When the MoSe₂/In₂S₃ heterobilayer with polar α-In₂Se₃-type In₂S₃ (2×2 on √3×√3 cells, rotated by 30°, the polar layer strained to fit, the polar layer's dipole away from MoSe2, which lies on its sixfold side) is calculated with HSE06-D3(BJ) on r2SCAN+rVV10 geometries (remark: not checked against measurements), the step in the planar-averaged electrostatic potential, upper vacuum minus lower is -1.605 V.